Sn4As3 (R-3m), r2SCAN structure
functional: r2SCAN + Boltzmann transport with a constant mean free path
remark: this method missed its lab check; without dispersion, so weakly bound layers or chains may lie too far apart; the mean Hall coefficient's sign depends on the scattering that is assumed
ordinary low-field Hall coefficient RH for B ∥ a at 295 K (negative for electrons): 2.90 ×10⁻¹⁰ m³/C
295 K low-field ordinary Hall coefficient (B along c, electrons negative, holes positive): 2.93 ×10⁻¹⁰ m³/C
ordinary ⟨RH⟩ (295 K, B → 0, orientation average): 2.91 ×10⁻¹⁰ m³/C

MoSi2-type Zr2Pd, r2SCAN lattice parameters and atomic positions
functional: r2SCAN + spin-orbit coupling + Boltzmann transport with a constant mean free path
remark: the same calculation in r2SCAN missed its lab check
ordinary low-field Hall coefficient RH for B ∥ a at 295 K (negative for electrons): 2.41 ×10⁻¹⁰ m³/C
295 K low-field ordinary Hall coefficient (B along c, electrons negative, holes positive): -0.723 ×10⁻¹⁰ m³/C
ordinary ⟨RH⟩ (295 K, B → 0, orientation average): 1.37 ×10⁻¹⁰ m³/C

Zr2NiP (P21/m), r2SCAN structure, axes b < a < c
functional: PBEsol + Boltzmann transport with a constant mean free path
remark: the same calculation in r2SCAN missed its lab check; so anisotropic that a polycrystal's value can lie far from the mean
ordinary ⟨RH⟩ (295 K, B → 0, orientation average): -0.305 ×10⁻¹⁰ m³/C

beta-Ni3Sb, r2SCAN lattice parameters and atomic positions
functional: r2SCAN + Boltzmann transport with a constant relaxation time
remark: this method missed its lab check on Hall coefficients for a constant mean free path; the lattice has imaginary phonons at 295 K in one or more functionals
low-field ordinary Hall constant at 295 K (positive if hole-like): 0.238 ×10⁻¹⁰ m³/C

oP10-CrB4, after r2SCAN structural relaxation, unit cell with c < a < b
functional: LAK + Boltzmann transport with a constant relaxation time
remark: the same calculation in r2SCAN missed its lab check on Hall coefficients for a constant mean free path; so anisotropic that a polycrystal's value can lie far from the mean
ordinary low-field Hall coefficient RH for B ∥ a at 295 K (negative for electrons): -7.28 ×10⁻¹⁰ m³/C
initial slope dρ_H/dB of the ordinary Hall resistivity for B ∥ b at 295 K (negative if electron-like): -32.5 ×10⁻¹⁰ m³/C
295 K low-field ordinary Hall coefficient (B along c, electrons negative, holes positive): 10.3 ×10⁻¹⁰ m³/C
ordinary ⟨RH⟩ (295 K, B → 0, orientation average): -9.80 ×10⁻¹⁰ m³/C

Zr5NiSb3 (P63/mcm), r2SCAN lattice parameters and atomic positions
functional: PBEsol + Boltzmann transport with a constant relaxation time
remark: the same calculation in r2SCAN missed its lab check on Hall coefficients for a constant mean free path; the mean Hall coefficient's sign depends on the scattering that is assumed; so anisotropic that a polycrystal's value can lie far from the mean
ordinary low-field Hall coefficient RH for B ∥ a at 295 K (negative for electrons): 0.080 ×10⁻¹⁰ m³/C
295 K low-field ordinary Hall coefficient (B along c, electrons negative, holes positive): -5.15 ×10⁻¹⁰ m³/C
ordinary ⟨RH⟩ (295 K, B → 0, orientation average): -1.66 ×10⁻¹⁰ m³/C

PbTaS2 (P63/mmc), r2SCAN structure
functional: r2SCAN + spin-orbit coupling + Boltzmann transport with a constant mean free path
remark: the same calculation in r2SCAN missed its lab check; may not be converged; so anisotropic that a polycrystal's value can lie far from the mean
ordinary low-field Hall coefficient RH for B ∥ a at 295 K (negative for electrons): 6.68 ×10⁻¹⁰ m³/C
295 K low-field ordinary Hall coefficient (B along c, electrons negative, holes positive): 3.46 ×10⁻¹⁰ m³/C
ordinary ⟨RH⟩ (295 K, B → 0, orientation average): 5.61 ×10⁻¹⁰ m³/C

Nb7As4 (C2/m), r2SCAN-relaxed structure, b < c < a
functional: LAK + Boltzmann transport with a constant mean free path
remark: the same calculation in r2SCAN missed its lab check; a component's sign depends on the scattering that is assumed
ordinary ⟨RH⟩ (295 K, B → 0, orientation average): -0.857 ×10⁻¹⁰ m³/C

Zr2Ga (I4/mcm), r2SCAN lattice parameters and atomic positions
functional: r2SCAN + Boltzmann transport with a constant relaxation time
remark: this method missed its lab check on Hall coefficients for a constant mean free path
ordinary low-field Hall coefficient RH for B ∥ a at 295 K (negative for electrons): 1.06 ×10⁻¹⁰ m³/C
295 K low-field ordinary Hall coefficient (B along c, electrons negative, holes positive): 4.04 ×10⁻¹⁰ m³/C
ordinary ⟨RH⟩ (295 K, B → 0, orientation average): 2.05 ×10⁻¹⁰ m³/C

Os4Al13 (C2/m), r2SCAN-relaxed structure, b < c < a
functional: HSE06 + Boltzmann transport with a constant relaxation time
remark: the same calculation in r2SCAN missed its lab check on Hall coefficients for a constant mean free path; so anisotropic that a polycrystal's value can lie far from the mean
ordinary ⟨RH⟩ (295 K, B → 0, orientation average): 9.22 ×10⁻¹⁰ m³/C

Ba2Pd5Ge4 (Cmce), after r2SCAN structural relaxation, unit cell with c < a < b
functional: LAK + Boltzmann transport with a constant mean free path
remark: the same calculation in r2SCAN missed its lab check; so anisotropic that a polycrystal's value can lie far from the mean
ordinary low-field Hall coefficient RH for B ∥ a at 295 K (negative for electrons): -1.09 ×10⁻¹⁰ m³/C
initial slope dρ_H/dB of the ordinary Hall resistivity for B ∥ b at 295 K (negative if electron-like): 4.69 ×10⁻¹⁰ m³/C
295 K low-field ordinary Hall coefficient (B along c, electrons negative, holes positive): 2.62 ×10⁻¹⁰ m³/C
ordinary ⟨RH⟩ (295 K, B → 0, orientation average): 2.07 ×10⁻¹⁰ m³/C

SrRh2Ge2 (I4/mmm), r2SCAN lattice parameters and atomic positions
functional: HSE06 + Boltzmann transport with a constant relaxation time
remark: the same calculation in r2SCAN missed its lab check on Hall coefficients for a constant mean free path; the mean Hall coefficient's sign depends on the scattering that is assumed
ordinary low-field Hall coefficient RH for B ∥ a at 295 K (negative for electrons): 5.11 ×10⁻¹⁰ m³/C
295 K low-field ordinary Hall coefficient (B along c, electrons negative, holes positive): -1.44 ×10⁻¹⁰ m³/C
ordinary ⟨RH⟩ (295 K, B → 0, orientation average): 2.92 ×10⁻¹⁰ m³/C

AuPb3 (I-42m), r2SCAN lattice parameters and atomic positions
functional: LAK + Boltzmann transport with a constant mean free path
remark: the same calculation in r2SCAN missed its lab check; a component's sign depends on the scattering that is assumed
ordinary low-field Hall coefficient RH for B ∥ a at 295 K (negative for electrons): 0.969 ×10⁻¹⁰ m³/C
295 K low-field ordinary Hall coefficient (B along c, electrons negative, holes positive): -0.749 ×10⁻¹⁰ m³/C
ordinary ⟨RH⟩ (295 K, B → 0, orientation average): 0.396 ×10⁻¹⁰ m³/C

SrNi3Ge2 (P63/mmc), r2SCAN structure
functional: r2SCAN + Boltzmann transport with a constant mean free path
remark: this method missed its lab check; so anisotropic that a polycrystal's value can lie far from the mean
ordinary low-field Hall coefficient RH for B ∥ a at 295 K (negative for electrons): 5.88 ×10⁻¹⁰ m³/C
295 K low-field ordinary Hall coefficient (B along c, electrons negative, holes positive): 0.318 ×10⁻¹⁰ m³/C
ordinary ⟨RH⟩ (295 K, B → 0, orientation average): 4.02 ×10⁻¹⁰ m³/C

SrPdGe3 (I4mm), r2SCAN lattice parameters and atomic positions
functional: HSE06 + Boltzmann transport with a constant mean free path
remark: the same calculation in r2SCAN missed its lab check; a component's sign depends on the scattering that is assumed
ordinary low-field Hall coefficient RH for B ∥ a at 295 K (negative for electrons): -1.27 ×10⁻¹⁰ m³/C
295 K low-field ordinary Hall coefficient (B along c, electrons negative, holes positive): 2.52 ×10⁻¹⁰ m³/C
ordinary ⟨RH⟩ (295 K, B → 0, orientation average): -0.008 ×10⁻¹⁰ m³/C

D022 Al3Ta (I4/mmm), r2SCAN lattice parameters and atomic positions
functional: r2SCAN + Boltzmann transport with a constant mean free path
remark: this method missed its lab check; the mean Hall coefficient's sign depends on the scattering that is assumed; the bands' parts of the mean Hall coefficient nearly cancel, so unequal scattering could change even its sign
ordinary low-field Hall coefficient RH for B ∥ a at 295 K (negative for electrons): -8.92 ×10⁻¹⁰ m³/C
295 K low-field ordinary Hall coefficient (B along c, electrons negative, holes positive): 43.2 ×10⁻¹⁰ m³/C
ordinary ⟨RH⟩ (295 K, B → 0, orientation average): 8.46 ×10⁻¹⁰ m³/C

Li2AuTl (F-43m), r2SCAN lattice parameters and atomic positions
functional: PBEsol + Boltzmann transport with a constant mean free path
remark: the same calculation in r2SCAN missed its lab check; the lattice has imaginary phonons at 295 K in one or more functionals
low-field ordinary Hall constant at 295 K (positive if hole-like): 0.597 ×10⁻¹⁰ m³/C

ScAuSi (P-6m2), r2SCAN lattice parameters and atomic positions
functional: HSE06 + Boltzmann transport with a constant relaxation time
remark: the same calculation in r2SCAN missed its lab check on Hall coefficients for a constant mean free path; a component's sign depends on the scattering that is assumed
ordinary low-field Hall coefficient RH for B ∥ a at 295 K (negative for electrons): 87.3 ×10⁻¹⁰ m³/C
295 K low-field ordinary Hall coefficient (B along c, electrons negative, holes positive): 223 ×10⁻¹⁰ m³/C
ordinary ⟨RH⟩ (295 K, B → 0, orientation average): 133 ×10⁻¹⁰ m³/C

TiOsGe (Ima2), after r2SCAN structural relaxation, unit cell with c < a < b
functional: r2SCAN + spin-orbit coupling + Boltzmann transport with a constant mean free path
remark: the same calculation in r2SCAN missed its lab check; the mean Hall coefficient's sign depends on the scattering that is assumed; so anisotropic that a polycrystal's value can lie far from the mean
ordinary low-field Hall coefficient RH for B ∥ a at 295 K (negative for electrons): -3.58 ×10⁻¹⁰ m³/C
initial slope dρ_H/dB of the ordinary Hall resistivity for B ∥ b at 295 K (negative if electron-like): 7.32 ×10⁻¹⁰ m³/C
295 K low-field ordinary Hall coefficient (B along c, electrons negative, holes positive): -8.62 ×10⁻¹⁰ m³/C
ordinary ⟨RH⟩ (295 K, B → 0, orientation average): -1.63 ×10⁻¹⁰ m³/C

B1 ScS, r2SCAN lattice parameters and atomic positions
functional: HSE06 + Boltzmann transport with a constant mean free path
remark: the same calculation in r2SCAN missed its lab check
low-field ordinary Hall constant at 295 K (positive if hole-like): -1.79 ×10⁻¹⁰ m³/C

LaRu3B2 (P6/mmm), r2SCAN lattice parameters and atomic positions
functional: PBEsol + Boltzmann transport with a constant mean free path
remark: the same calculation in r2SCAN missed its lab check
ordinary low-field Hall coefficient RH for B ∥ a at 295 K (negative for electrons): 1.11 ×10⁻¹⁰ m³/C
295 K low-field ordinary Hall coefficient (B along c, electrons negative, holes positive): 0.489 ×10⁻¹⁰ m³/C
ordinary ⟨RH⟩ (295 K, B → 0, orientation average): 0.902 ×10⁻¹⁰ m³/C

cubic Laves phase SrPd2 (Fd-3m), r2SCAN lattice parameters and atomic positions
functional: PBEsol + Boltzmann transport with a constant mean free path
remark: the same calculation in r2SCAN missed its lab check; the mean Hall coefficient's sign depends on the scattering that is assumed
low-field ordinary Hall constant at 295 K (positive if hole-like): -4.83 ×10⁻¹⁰ m³/C

YAg2In (Fm-3m), r2SCAN lattice parameters and atomic positions
functional: r2SCAN + spin-orbit coupling + Boltzmann transport with a constant relaxation time
remark: the same calculation in r2SCAN missed its lab check on Hall coefficients for a constant mean free path; the mean Hall coefficient's sign depends on the scattering that is assumed
low-field ordinary Hall constant at 295 K (positive if hole-like): -0.855 ×10⁻¹⁰ m³/C

LaPdTl (P-62m), r2SCAN structure
functional: PBEsol + Boltzmann transport with a constant mean free path
remark: the same calculation in r2SCAN missed its lab check; so anisotropic that a polycrystal's value can lie far from the mean
ordinary low-field Hall coefficient RH for B ∥ a at 295 K (negative for electrons): 0.595 ×10⁻¹⁰ m³/C
295 K low-field ordinary Hall coefficient (B along c, electrons negative, holes positive): 13.5 ×10⁻¹⁰ m³/C
ordinary ⟨RH⟩ (295 K, B → 0, orientation average): 4.91 ×10⁻¹⁰ m³/C

L21 CuAuZn2, r2SCAN lattice parameters and atomic positions
functional: HSE06 + Boltzmann transport with a constant mean free path
remark: the same calculation in r2SCAN missed its lab check; the lattice has imaginary phonons at 295 K in one or more functionals
low-field ordinary Hall constant at 295 K (positive if hole-like): 0.511 ×10⁻¹⁰ m³/C

YCBr (C2/m), r2SCAN-optimized geometry with lattice parameters b < a < c
functional: LAK + Boltzmann transport with a constant mean free path
remark: the same calculation in r2SCAN missed its lab check; without dispersion, so weakly bound layers or chains may lie too far apart; so anisotropic that a polycrystal's value can lie far from the mean; numerically unsure, as it hardly conducts in one direction
ordinary ⟨RH⟩ (295 K, B → 0, orientation average): -5.51 ×10⁻¹⁰ m³/C

C40 TaSi2 (P6222)
functional: r2SCAN + Boltzmann transport with electron-phonon scattering
remark: this method missed its lab check on Hall coefficients for a constant mean free path
ordinary low-field Hall coefficient RH for B ∥ a at 295 K (negative for electrons): -2.60 ×10⁻¹⁰ m³/C
295 K low-field ordinary Hall coefficient (B along c, electrons negative, holes positive): 4.54 ×10⁻¹⁰ m³/C
ordinary ⟨RH⟩ (295 K, B → 0, orientation average): -0.219 ×10⁻¹⁰ m³/C

body-centered cubic K, r2SCAN lattice parameters and atomic positions
functional: LAK + Boltzmann transport with a constant mean free path
remark: the same calculation in r2SCAN missed its lab check
low-field ordinary Hall constant at 295 K (positive if hole-like): -4.78 ×10⁻¹⁰ m³/C

Pt2Si3 (P63/mmc), r2SCAN structure
functional: LAK + Boltzmann transport with a constant relaxation time
remark: the same calculation in r2SCAN missed its lab check on Hall coefficients for a constant mean free path
ordinary low-field Hall coefficient RH for B ∥ a at 295 K (negative for electrons): 3.79 ×10⁻¹⁰ m³/C
295 K low-field ordinary Hall coefficient (B along c, electrons negative, holes positive): 1.44 ×10⁻¹⁰ m³/C
ordinary ⟨RH⟩ (295 K, B → 0, orientation average): 3.01 ×10⁻¹⁰ m³/C

C15 KBi2, r2SCAN lattice parameters and atomic positions
functional: PBEsol + Boltzmann transport with a constant mean free path
remark: the same calculation in r2SCAN missed its lab check; without dispersion, so weakly bound layers or chains may lie too far apart
low-field ordinary Hall constant at 295 K (positive if hole-like): -0.727 ×10⁻¹⁰ m³/C

NiAs-type PtBi (P63/mmc)
functional: r2SCAN + Boltzmann transport with electron-phonon scattering
remark: this method missed its lab check on Hall coefficients for a constant mean free path
ordinary low-field Hall coefficient RH for B ∥ a at 295 K (negative for electrons): -1.08 ×10⁻¹⁰ m³/C
295 K low-field ordinary Hall coefficient (B along c, electrons negative, holes positive): -1.02 ×10⁻¹⁰ m³/C
ordinary ⟨RH⟩ (295 K, B → 0, orientation average): -1.06 ×10⁻¹⁰ m³/C
phonon-limited Hall mobility at 295 K from direction-averaged transport coefficients: 9.3 cm²/(V s)

Mg2Ir5AlB2 (P4/mbm), r2SCAN structure
functional: HSE06 + Boltzmann transport with a constant mean free path
remark: the same calculation in r2SCAN missed its lab check; a component's sign depends on the scattering that is assumed; so anisotropic that a polycrystal's value can lie far from the mean
ordinary low-field Hall coefficient RH for B ∥ a at 295 K (negative for electrons): 3.53 ×10⁻¹⁰ m³/C
295 K low-field ordinary Hall coefficient (B along c, electrons negative, holes positive): 0.687 ×10⁻¹⁰ m³/C
ordinary ⟨RH⟩ (295 K, B → 0, orientation average): 2.58 ×10⁻¹⁰ m³/C